Simulation summary

[r2SCAN+rVV10//rev-vdW-DF2] reaction Co(Me-amd)* → Co(CH3NC(CH3)NCH2)* + H* on Al/Co-terminated CoAl(110), Me-amd: N,N'-dimethylacetamidinate (remark: this method puts whole depositions too far uphill; the energy of spin polarization is rev-vdW-DF2's; the program warned about an electronic state; the slab's lower magnetic state isn't used): reaction energy with each species adsorbed separately = -0.90 eV
[r2SCAN on r2SCAN+rVV10 geometries] clean Rh(111) surface, reacted SiCl4 (split into Cl3Si (on Rh) and Cl (on Rh)), coverage 1.01 per nm² (remark: other products may be lower): work function after adsorption = 5.13 eV
[scalar-relativistic PBE0] an isolated pair of neutral Li and Ar atoms, lowest electronic state found, relative to the separate atoms (remark: not checked against measurements): interaction energy at a separation of 2 Å = 0.529 eV, interaction energy at a separation of 2.2 Å = 0.299 eV, interaction energy at a separation of 2.4 Å = 0.195 eV, interaction energy at a separation of 2.6 Å = 0.140 eV, interaction energy at a separation of 2.8 Å = 0.104 eV, interaction energy at a separation of 3 Å = 0.076 eV
[DFT (r2SCAN)] RhAl in Pm-3m, Zr on Al's site at the antiphase boundary on (110), with a shift of 1/2[1-11], after sliding sideways from the ideal structure (remark: not checked against measurements): segregation energy at the site closest to the fault plane (negative = bound) = -0.691 eV